Computed values

1. (001) Rh2 Ta1 surface in No. 141, 12.0 Å film: EV93 work function 4.16 eV
2. Zr4Ag in I4/mmm, neutral Zr-on-Ag antisite, 25-atom cell, Zr-rich: r2SCAN+SOC formation energy 1.25 eV
3. (11-20) Ag1 Au1 Cu1 Sn1 surface in No. 156, 6.3 Å film: GGA-PBEsol (remark: doubtful) density of states within about 0.2 eV of the Fermi level 0.347 states/eV per atom
4. Mo4 Ni3 in No. 65: optB88-vdW density of states within about 0.4 eV of the Fermi level 1.133 states/eV per atom
5. Ag5 Cu1 in No. 123: HSE06 density of states within about 0.4 eV of the Fermi level 0.232 states/eV per atom
6. Mn1 Ni1 Sn4 in No. 97: GGA-PBEsol volume 18.6 Å³ per atom
7. (010) In1 Mo1 O4 surface in No. 65, 13.6 Å film: GAM largest spin moment on one atom 0.979 μB
8. Al4 Co1 Ni2 Pt1 in No. 139: HISS density of states within about 0.4 eV of the Fermi level 0.167 states/eV per atom, spin polarisation near the Fermi level 23.88 %, largest spin moment on one atom 1.654 μB